Within PBEsol, Si: silicon with 1 As added and 2 Si removed, structure 1b6782 is found to have an energy change from the start of -0.74 eV.